Simulation summary

compound, symmetry, system, theory, remark, result
wurtzite cadmium selenide, P63mc, Pt incorporated on the Cd sublattice, HSE06, -, emission linewidth at 300 K for electron capture by the +1 charge state 0.30 eV
ordered Mg0.5Zn0.5Se, P-4m2, "Bi incorporated on the Mg sublattice, alloy with ordered site occupancies", HSE06, a lower state may be missing, photoluminescence linewidth at 300 K for recombination of a valence-band hole with the defect in charge state 0 0.49 eV
α-beryllium oxide, -, K incorporated on the Be sublattice, HSE06, not checked against measurements, emission linewidth at 300 K for electron capture by the 0 charge state 0.92 eV
zircon (ZrSiO4), -, Cr incorporated on the Zr sublattice, DD-RSH-CAM, a charge may not be stable; this method missed its lab check on levels, photoluminescence linewidth at 300 K for recombination of a valence-band hole with the defect in charge state -2 0.80 eV
MgZnO2, Pmc21, "Re on Zn's site, an ordered alloy", HSE06, -, photoluminescence linewidth at 300 K for recombination of a valence-band hole with the defect in charge state +2 0.70 eV
ordered Ga0.75Al0.25P, P-43m, "Pd incorporated on the Al sublattice, alloy with ordered site occupancies", DD-RSH-CAM, -, emission linewidth at 300 K for electron capture by the 0 charge state 0.26 eV
InAl3As4, P-43m, "Pd on Al's site, an ordered alloy", HSE06, -, emission linewidth at 300 K for electron capture by the 0 charge state 0.24 eV
HfSiO4, I41/amd, Ag on Hf's site, DD-RSH-CAM, -, photoluminescence linewidth at 300 K for recombination of a valence-band hole with the defect in charge state -3 0.72 eV
ordered Sc0.125Al0.875N, Cm, "Nb incorporated on the Sc sublattice, alloy with ordered site occupancies", DD-RSH-CAM, -, photoluminescence linewidth at 300 K for recombination of a valence-band hole with the defect in charge state +1 0.66 eV
zinc-blende ZnS, -, Zr incorporated on the Zn sublattice, HSE06, -, photoluminescence linewidth at 300 K for recombination of a valence-band hole with the defect in charge state +1 0.36 eV